Computed values

At the r²SCAN level, an O atom (bonded to 1 In, 1 Ga and 2 Zn; 3.55 Å from the defect) at an O vacancy holding one H (charge +1; as H on metal; the missing O was bonded to 1 In, 1 Ga and 2 Zn; nearest metals Ga at 1.9 Å, Zn at 2.4 Å, Zn at 2.5 Å, In at 2.8 Å and Ga at 3.3 Å) in amorphous InGaZnO4 (cooled at 270 K/ps) (remark: not checked against measurements; a learned potential made the glass; without the cell's charged background, about 0.2 eV higher per unit of positive charge; with the core hole its sign may differ) shows an initial-state O 1s core-level shift (CLS) from the mean O binding energy in the defect-free film of 0.37 eV and an O 1s binding energy shift without final-state effects, relative to the same atom in the absence of the defect of 0.10 eV.